(101) tetragonal bismuth titanate surface by band alignment in G0W0 (on r²SCAN's bands) (remark: a learned potential puts a cut that couldn't be used 0.13 J/m² lower; the crystal distorts in a learned potential) -> E_vac − E_VBM (G0W0, lowest-energy surface) 6.09 eV, depth of the G0W0 conduction band minimum below the vacuum level at the most stable surface 3.34 eV